Calculations on a neutral Cu vacancy (next to 4 Cu, 1 Ni and 7 Pt) in Pt5NiCu6 (Immm) (36-atom cell, from the pure elements) with WC (remark: doubtful: it includes the strain energy of another functional's geometry) yield a formation enthalpy of 1.93 eV.
Calculations on a (110) slab of InIrY₂ (#123) (12.1 Å film) with vdW-DF3-opt1 (remark: doubtful: it includes the strain energy of another functional's geometry) yield a γ_surf of 1.21 J m-2.
With DFT (r2SCAN), we obtain for a (100) slab of NiCoTa (#107) (4.7 Å film) a magnetic moment of 0.23 μB per atom.
With DFT (r2SCAN), we obtain for the (100) surface of TiVC (I-4m2) (6.2 Å film) a γ_surf of 2.15 J m-2.
Calculations on niobium at the zirconium position (next to 3 Si and 4 Zn) in ZnZr₂Si (#5) (1 in 14) with DFT (r2SCAN) yield an energy of substitution of 0.69 eV.
With MS1, we obtain for a neutral missing aluminum atom (site 1 of 5) in AlN (#160) (70-atom cell) a net spin magnetization integrated over the cell of 2.998 μB and a largest local magnetic moment (spin contribution) of 0.464 μB.
With TM, we obtain for Ca₃SiO₅ (#186) a calculated maximum gap around the Fermi energy of 2.670 eV and a calculated HOMO-LUMO gap of 2.670 eV.
Calculations on IrMn₂N (#187) with DFT (r2SCAN) (remark: doubtful: a missing or small moment may come from starting with too little spin, or none) yield a formation energy from the elements of -0.10 eV per atom.
With DFT (r2SCAN), we obtain for Ni₂MgCa₂ (#71) a unit cell dimension a of 4.146 Å, a lattice constant b of 5.674 Å, a c of 8.886 Å, a D_calc of 3.525 g cm⁻³, a mean nearest-neighbor separation of 2.661 Å and a minimum interatomic distance of 2.343 Å.
With DFT (r2SCAN), we obtain for a (010) slab of AgRbH₂Br₄ (#23) (4.0 Å film) a γ_surf of 0.10 J m-2.
Calculations on the (100) surface of Pt2Cu5Ge (Pbam) (7.9 Å film) with DFT-PBEsol yield an electronic DOS in a window of about ±0.2 eV centered on the Fermi energy of 0.306 states/eV per atom.
With DFT (r2SCAN), we obtain for a (001) slab of TlCl (#225) (19.0 Å film) an ionization potential (IP) of 5.68 eV.
With DFT-PBEsol, we obtain for a neutral missing iridium atom in Ir₂DySi₂ (#139) (25-atom cell) an average outward relaxation of the first-neighbor shell around the defect of -0.207 Å and a largest displacement magnitude among host-lattice atoms of 0.212 Å.
With r2SCAN+rVV10, we obtain for a neutral Te vacancy (site 4 of 7) in Ge2Sb4STe7 (Cm) (42-atom cell) an average outward relaxation of the first-neighbor shell around the defect of -0.111 Å and a largest displacement magnitude among host-lattice atoms of 0.271 Å.
With WC, we obtain for the (110) surface of MgHN (Ama2) (5.3 Å film) (remark: doubtful: it includes the strain energy of another functional's geometry) a γ_surf of 1.04 J m-2.
Calculations on the (100) surface of Fe2NiGa (I4/mmm) (6.9 Å film) with DFT-PBEsol yield a γ_surf of 2.33 J m-2.